Calculated properties

| compound | space group | theory | average volume per atom [Å^3/atom] |
|---|---|---|---|
| Sc$_8$CuAg$_3$Al$_4$ | Pm$\bar{3}$m | LDA | 18.5 |
| ZrNbC$_2$ | R$\bar{3}$m | PBEsol | 11.8 |
| AlHf$_2$NbO$_8$ | I$\bar{4}$ | SevenNet-l3i5 (machine-learned potential) | 10.8 |
| SiGe | I-4m2 | PBEsol | 21.4 |
| ordered Al$_{1.5}$Ga$_{0.5}$O$_3$ | Cm | MACE-MPA-0 (machine-learned potential) | 10.0 |
| LiNaS | F$\bar{4}$3m | LDA | 18.6 |
| CaMgS$_2$ | R$\bar{3}$m | LDA | 19.3 |
| ordered Ta$_{0.5}$Nb$_{0.5}$Te$_4$ | P422 | PBEsol | 28.4 |